First-principles data

- In5Al3P7Sb (space group Pm), As substituting for P (site 7 of 7), 1 in 14: MACE-MPA-0 (machine-learned potential) energy of substitution 0.03 eV
- Ag1 Ga1 Hg2 Te4 (space group I-42m), substitutional copper on the mercury site, 1 out of 8: hybrid DFT (HSE06) (remark: doubtful: it includes the strain energy of another functional's geometry) energy of substitution 0.66 eV
- Sr5Ag2In (space group Fmmm), La substituting for Sr (9-fold site), 1 in 20: DFT (PBEsol) energy of substitution 0.40 eV
- Co2 Cu1 Mn1 N1 (space group P2/m), substitutional silver on the copper site, 1 out of 6: MACE-MPA-0 (machine-learned potential) energy of substitution 0.25 eV
- Al6 C3 N2 (space group R-3m), substitutional cadmium on the aluminum site (next to 1 C and 3 N), 1 out of 18: AM05 (remark: doubtful: it includes the strain energy of another functional's geometry) energy of substitution 2.84 eV
- ordered Hf0.75Zr0.25S1.75Se0.25 (space group P3m1), substitutional antimony on the hafnium site (site 2 of 3), 1 out of 12: HSE06+D3(BJ) (remark: doubtful: it includes the strain energy of another functional's geometry) energy of substitution 4.86 eV
- CsCl-type RhIn, substitutional niobium on the rhodium site, 1 out of 16: GAM energy of substitution 2.22 eV
- Cu2CdSnTe4 (space group I-42m), In substituting for Cd, 1 in 4: DFT (r2SCAN) energy of substitution 0.51 eV
- CdZn3S3Te (space group Cm), Bi substituting for S (site 3 of 3), 1 in 12: AM05 (remark: doubtful: it includes the strain energy of another functional's geometry) energy of substitution 2.42 eV
- Cu1 In3 Ir2 Mg3 (space group P-62m), substitutional cadmium on the magnesium site, 1 out of 9: r²SCAN+SOC energy of substitution 0.74 eV
- Ga2NP (space group P1), S substituting for P (site 2 of 2), 1 in 8: DFT (LDA) (remark: doubtful: it includes the strain energy of another functional's geometry) energy of substitution -0.39 eV
- chalcopyrite CuBSe2 (space group I-42d), substitutional gallium on the copper site, 1 out of 8: hybrid DFT (HSE06) (remark: doubtful: it includes the strain energy of another functional's geometry) energy of substitution 2.76 eV
- Ga1 Ni1 Zr4 (space group I422), substitutional zinc on the nickel site, 1 out of 4: DFT (r2SCAN) energy of substitution 0.23 eV
- Mn2 Si1 W1 (space group P4/mmm), substitutional arsenic on the silicon site, 1 out of 8: MS-B86bl (remark: doubtful) energy of substitution 1.13 eV
- B2 PdCu (space group Pm-3m), substitutional chromium on the copper site, 1 out of 16: DFT (PBEsol) energy of substitution 0.09 eV
- Ga2 La1 Si2 (space group P-3m1), substitutional arsenic on the silicon site, 1 out of 18: DFT (LDA) (remark: doubtful: it includes the strain energy of another functional's geometry) energy of substitution -0.71 eV